PW91 run on Nb2TaC3 (Immm) finished: electronic density of states near the Fermi level (within about 0.2 eV) = 0.339 states/eV per atom
DFT (PBE) run on Co4NbTa (P-6m2) (remark: doubtful: it includes the strain energy of another functional's geometry) finished: formation energy from the elements = -0.18 eV/atom
MACE-MPA-0 (machine-learned potential) run on ScInGa2O6 (Cm) (remark: doubtful: it relaxed to a cell whose proportions differ from the given one's by over 8%) finished: mean atomic volume = 12.4 Å³ per atom
PBE+SOC run on RhMo (R-3m), (0001) in-plane biaxial strain of -1% finished: electronic density of states near the Fermi level (within about 0.2 eV) = 0.901 states/eV per atom, Fermi-surface average of vF = 5.932 10⁵ m/s
DFT (PBE) run on SiGe (P63mc), in the SiSn lattice finished: bulk modulus = 17 GPa
DFT (PBEsol) run on Cd7S5Se2 (R3m), uniaxial strain ∥ [1-100]: +2%, transverse dimensions constant finished: me* = 0.08 m₀
DFT (PBEsol) run on AlGa2InO6 (Cm), (001) in-plane biaxial strain of +1% finished: first-shell In bond distance (max.) = 2.221 Å, εzz (z normal to the (001) plane) = -0.632 %
DFT (PBEsol) run on Ca2BaF6 (P-3m1), (0001) in-plane biaxial strain of +0.8% finished: εzz (z normal to the (0001) plane) = -0.717 %
PBE+D3(BJ) run on SnSSe (Cm), (001) in-plane biaxial strain of -2% finished: mean atomic volume = 23.5 Å³ per atom
DFT (PBE) run on CaSrF4 (P4/mmm) finished: ε(0) = 8.4
revPBE run on CoIrRuW (Pmmm), under uniaxial strain of +1.5% in the [100] direction finished: electronic density of states near the Fermi level (within about 0.2 eV) = 0.524 states/eV per atom, Fermi-surface average of vF = 4.710 10⁵ m/s
DFT (PBEsol) run on Ni2GeSi (Pmc21), (001) in-plane biaxial strain of +3% finished: first-shell Ni bond distance (max.) = 2.850 Å, εzz (z normal to the (001) plane) = -2.562 %